1. silver thioaluminate [Pna2₁], -1.5% strain applied along the [001] axis: r2SCAN+SOC strain energy per atom 1.237 meV per atom, uniaxial normal stress (compression negative) -1.220 GPa
2. HgCdSeTe [P3m1], +2.4% strain applied along the [11̄00] axis: SOGGA strain energy per atom 1.881 meV per atom, uniaxial normal stress (compression negative) 0.909 GPa
3. barium lanthanum ruthenium oxide (Ba₂LaRuO₆) [R3̄], +1.6% strain applied along the [11̄00] axis: SevenNet-l3i5 (machine-learned potential) strain energy per atom 0.746 meV per atom, uniaxial normal stress (compression negative) 1.463 GPa
4. Co₃PtCu₄ intermetallic [P2/m], +0.8% isotropic strain within the (001) plane: EAM (force field) strain energy per atom 0.571 meV per atom, avg. in-plane stress (+ = tension) 0.969 GPa
5. silver gold oxide (Ag₃Au₃O₄) [R3̄m], uniaxial ε_[0001] = +3.6%, ε_⊥ = 0: MACE-MPA-0 (machine-learned potential) strain energy per atom 3.727 meV per atom, uniaxial normal stress (compression negative) 1.795 GPa
6. tin lead silicide (SnPb₂Si₁₃) [P4̄2m], +1.2% isotropic strain within the (001) plane: DFT-PBEsol strain energy per atom 2.569 meV per atom, avg. in-plane stress (+ = tension) 1.492 GPa
7. Nb₄Co₃Ni₃Cu₂ intermetallic [Pm], -0.8% isotropic strain within the (001) plane: DFT-HSE06 strain energy per atom 2.046 meV per atom, avg. in-plane stress (+ = tension) -2.979 GPa
8. beta-diarsenic tritelluride, +2.25% isotropic strain within the (0001) plane: rev-vdW-DF2 strain energy per atom 6.551 meV per atom, avg. in-plane stress (+ = tension) 1.627 GPa
9. argentous fluoride, 2D form, ε_biax = +2% in plane: SevenNet-l3i5 (machine-learned potential) strain energy per atom 6.454 meV per atom, mean in-plane stress (σ_xx + σ_yy)/2 (negative in compression) 1.658 N/m
10. chalcopyrite AISe, +0.5% isotropic strain within the (110) plane: DFT (LDA) strain energy per atom 0.319 meV per atom, avg. in-plane stress (+ = tension) 0.376 GPa
11. C7H5NO5 [P-1], +1.5% biaxial strain in the (001) plane, other dimensions held: rVV10 strain energy per atom 0.579 meV per atom, avg. in-plane stress (+ = tension) 0.616 GPa
12. Ag2ClI [P3m1], +1.5% uniaxial strain along [11-20]: PET-OMAD-S (machine-learned potential) strain energy per atom 0.278 meV per atom, uniaxial normal stress (compression negative) 0.206 GPa
13. zinc metasilicate [R32], -0.5% isotropic strain within the (0001) plane: rigid-ion Morse (force field) strain energy per atom 0.685 meV per atom, avg. in-plane stress (+ = tension) -2.465 GPa
14. titanium indium nitride (Ti₃InN) [Pm3̄m], +2% isotropic strain within the (001) plane: PET-OMat-S (machine-learned potential) strain energy per atom 4.814 meV per atom, avg. in-plane stress (+ = tension) 2.646 GPa
15. In₈As₇Sb [P4̄m2], +3.6% isotropic strain within the (001) plane: DFT-r2SCAN (remark: doubtful) strain energy per atom 15.60 meV per atom
16. niobium chromium aluminum carbide (NbCr₃Al₂C₂) [P3m1], -2% isotropic strain within the (0001) plane: HISS strain energy per atom 13.57 meV per atom, avg. in-plane stress (+ = tension) -9.385 GPa
17. V2TiSi2C5 [P3m1], -0.5% biaxial strain in the (0001) plane: PET-MAD-S 1.6 (machine-learned potential) strain energy per atom 0.658 meV per atom, avg. in-plane stress (+ = tension) -1.878 GPa
18. Cu₂HgSnSSe₃ [Cm], -0.5% strain applied along the [001] axis: DFT-r2SCAN strain energy per atom 0.130 meV per atom, uniaxial normal stress (compression negative) -0.309 GPa
19. VSCl [C2/m], -2.4% strain applied along the [010] axis: rev-vdW-DF2 strain energy per atom 4.145 meV per atom, uniaxial normal stress (compression negative) -2.622 GPa
20. C₇H₈S [P2₁], +3.6% isotropic strain within the (010) plane: PET-OMAD-S+D3(BJ) (machine-learned potential) (remark: doubtful: it relaxed to a cell whose proportions differ from the given one's by over 8%) strain energy per atom 0.628 meV per atom, avg. in-plane stress (+ = tension) 0.253 GPa
21. cooperite (platinous sulfide), -0.75% isotropic strain within the (001) plane: PET-OMAD-S (machine-learned potential) strain energy per atom 0.886 meV per atom, avg. in-plane stress (+ = tension) -1.036 GPa
22. TaTiCo₆ intermetallic [Pmm2], +1% isotropic strain within the (001) plane: PET-OMat-S (machine-learned potential) strain energy per atom 2.315 meV per atom, avg. in-plane stress (+ = tension) 3.094 GPa
23. ZrTa6C7 [C2/m], +2% biaxial strain in the (001) plane: PET-MAD-S 1.6 (machine-learned potential) strain energy per atom 12.71 meV per atom, avg. in-plane stress (+ = tension) 8.962 GPa
24. Sc2TaNbO8 [Pnc2], +2.4% biaxial strain in the (001) plane, other dimensions held: DFT-PBEsol (remark: doubtful: two programs disagree under PBEsol) strain energy per atom 17.66 meV per atom